{"compound": "P-doped 4H-SiC (P6₃mc, 0.781% of Si sites substituted, 3.8×10²⁰ cm⁻³)", "system": "neutral impurity under periodic boundary conditions, cubic-like (k) site surrounded by 4 C, site-symmetry group 3m, cell held at the undoped r2SCAN lattice, without spin-orbit coupling", "method": "LAK on r2SCAN geometries", "remark": "not checked against measurements; another form is close in energy, and other methods may prefer it", "no. of mobile electrons per dopant atom": 1}
{"compound": "4H-SiC (P63mc) with N on 2.78% of the C sites (1.3×10²¹ cm⁻³)", "system": "periodic array of neutral dopants, site beside 4 Si (hexagonal), at the undoped r2SCAN lattice, site symmetry 3m, no spin-orbit coupling", "method": "DFT-r2SCAN", "remark": "not checked against measurements; another form is close in energy, and other methods may prefer it", "no. of mobile electrons per dopant atom": 1}